1. CoMo3Ta6W2 [Immm, no. 71]: DFT (PBEsol) density of states within about 0.4 eV of the Fermi level 0.644 states/eV per atom, shear modulus (Hill average) 105.0 GPa, Young's modulus (Hill average) 276.3 GPa, highest zone-centre vibration of the computed cell 242.8 cm⁻¹, energy of mixing from Ta6Mo5Co and Ta6W5Co in the Immm structure 3.977 meV/atom, Poisson's ratio (Hill average) 0.316
2. RhPtPd6 [P4/mmm], Ag substituting for Pd (next to 8 Pd, 2 Pt and 2 Rh), 1 in 24: DFT (PBEsol) density of states within about 0.4 eV of the Fermi level 1.602 states/eV per atom
3. La2AgSi3 [P-6m2], neutral La vacancy, 24-atom cell: DFT-LDA density of states within about 0.4 eV of the Fermi level 0.610 states/eV per atom
4. InMg2Ti3 [Amm2, no. 38]: TASK density of states within about 0.4 eV of the Fermi level 0.828 states/eV per atom